Simulation summary

formula & space group & system & theory & mean-field Curie temperature by the force theorem [K] \\
\hline
Li-Mn-Bi compound LiMn$_6$Bi$_6$ & P$\bar{6}$2m, hexagonal & transition: Curie & PBE force theorem, mean field & 600 \\
Y-Co-Cu compound Y$_2$Co$_{15}$Cu$_2$ & R$\bar{3}$m, rhombohedral & transition: Curie & PBE force theorem, mean field & 1380 \\